Q: What does DFT-HSE06 give for Mg-doped wurtzite ZnO with Mg on 4.17% of cation sites (unstressed, disorder represented by a single Zn46Mg2O48 quasirandom cell) (remark: not checked against measurements)?
A: The a lattice parameter is 3.250 Å and the c-axis lattice constant is 5.217 Å.

Task: estimate the r²SCAN+rVV10 result for Ag on free-standing graphene with a quadruple vacancy formed by removing one C and its three nearest neighbours (at its adsorption site) (remark: this method missed its lab check).
Answer: atom-to-midplane distance of the sheet 1.38 Å

Task: estimate the rev-vdW-DF2 result for a single Ti-for-Ir substitution 4.4 Å under the mixed Al–Ir termination of IrAl(110).
Answer: height of Ti relative to the top atomic plane of the clean surface -4.26 Å, off-center displacement of Ti 0.17 Å, nearest-neighbor Ti–Al distance 2.69 Å, nearest-neighbor Ti–Ir distance 2.78 Å, net charge on titanium (Bader partitioning) 1.13 e and maximum relaxation distance of any host atom 0.18 Å

Q: What does PBEsol on r²SCAN+rVV10 geometries give for an unsupported 6-cation-layer HfO2 (100) slab cleaved from the antipolar Pbca phase (indexed with a = 10.0 Å, b = 5.2 Å, c = 5.0 Å, clean slab biaxially strained by -1.5%) (remark: not checked against measurements)?
A: The E_surf (mean of both faces, relative to the equally strained crystal) is 2.06 J/m², the energy relative to the unstrained bulk monoclinic (P21/c) phase is 611.3 meV per cation, the bulk energy change from the unstrained monoclinic (P21/c) phase to the parent crystal at the slab's strain is 63.6 meV per cation and the absolute electrostatic potential energy difference between the vacuum regions on either side of the slab is 0.36 eV.

Task: estimate the PBEsol (partly with r²SCAN force constants) + T-matrix and Boltzmann transport result for Nb on In's site in zinc-blende InP (F-43m) (neutral, 2 unpaired electrons, 1e20 defects/cm³) (remark: the same calculation in r2SCAN missed its lab check; leaves out scattering by the defect's spin or reorientation; from a small supercell, whose images affect the defect strongly).
Answer: average phonon-defect scattering rate at 0.5 THz due to the mass difference only 0.0022 ns⁻¹, average phonon-defect scattering rate at 1 THz due to the mass difference only 0.051 ns⁻¹, average phonon-defect scattering rate at 1.5 THz due to the mass difference only 0.64 ns⁻¹, average phonon-defect scattering rate at 2 THz due to the mass difference only 4.5 ns⁻¹ and average phonon-defect scattering rate at 3 THz due to the mass difference only 1.2 ns⁻¹

Q: What does rev-vdW-DF2 give for cleavage of hydrogen from surface-bound CH2N, with HCN and H both staying adsorbed, on tetragonal WSi2(112) terminated by silicon (remark: the barrier may be too low, as DFT didn't follow the whole path)?
A: The length of the breaking C-H bond in the transition state is 1.64 Å, the magnitude of the imaginary vibrational wavenumber at the saddle point, slab kept rigid is 696 cm-1, the net Bader charge of the adsorbate at the transition state is -2.01 e and the zero-point energy correction to the forward activation energy is -0.19 eV.

Task: estimate the r²SCAN+rVV10 result for HfO2:Mg (3.12 cat%) in the monoclinic P21/c phase with compensating V_O on 1.56% of sites (in-plane cell vectors of the polar phase's (001) plane scaled by 0% biaxial strain, own orientation of lowest energy, one special quasi-random Hf31MgO63 cell).
Answer: β angle 98.8 deg, cell volume normalized per cation site 33.97 Å³ and mean in-plane stress (tensile positive) -0.9 GPa

Q: What does rev-vdW-DF2//r²SCAN+rVV10 give for the etch step *AuCl2 + *Cl → AuCl3(g) (the Au is an adatom, and takes Cl from the terrace) on Au(111) with 5.2 Cl/nm² on the terrace (surface unit cell of 1.16 nm²) (remark: not checked against measurements)?
A: The ΔE_rxn (to separated products) is 3.03 eV, the surface reaction energy before product desorption is 0.59 eV and the energy change on desorption of the gaseous product is 2.44 eV.

Q: What does optB88-vdW on rev-vdW-DF2 geometries give for an ordered monolayer of the phosphonic acid C6H7O3P (R-PO(OH)2 → RPO3H* + H*, R = phenyl, H* on a surface anion) on adsorbate-free Cu2O(111) (remark: this kind of calculation missed its lab check; a non-stoichiometric surface may be more stable; at one density or more, not every molecule is bonded to the surface; at one density or more, protons moved, so the layer isn't quite the equation's product; at one density or more, includes a rearrangement of the surface)?
A: The energetically most favourable coverage on a per-molecule basis, of 3.23 and 4.84 is 3.23 molecules/nm².

Task: estimate the ωB97M-V/C-PCM//B3LYP-D4 result for the aqueous cleavage of the Si-Si bond of Si(SiH3)F2-SiH3 (a cluster model of silicon) by HF with H3O⁺ (3 further explicit waters, etchant at 1 mol/L, its parts already together, an alternative to the lowest path found, direct path with no adduct) (remark: this method missed its lab check).
Answer: overall free-energy barrier ΔG‡ (25 °C, largest climb from the reactants or any earlier minimum) 139.1 kJ mol⁻¹

Q: What does rev-vdW-DF2 give for an ordered monolayer of the sulfonic acid C10H5F17O3S (R-SO3H → RSO3* + ½ H2, R = 1H,1H,2H,2H-perfluorodecyl) on bare Cu(111) substrate (3.64 molecules/nm², 2 per cell) (remark: this kind of calculation missed its lab check; such tilts were far too large)?
A: The mean tilt angle θ of the tails relative to the surface normal is 29 deg.

Task: estimate the r²SCAN+rVV10 result for CaTiO3 (perovskite, 8 f.u. cell, 2 Y in place of Ca, 2 Al in place of Ti) (1 SQS cell, stress = 0) (remark: not checked against measurements; the perovskite cell's tilts and polarity may come from its cation order).
Answer: formation energy relative to 0.75 perovskite CaTiO3 + 0.25 perovskite YAlO3 45.0 meV per formula unit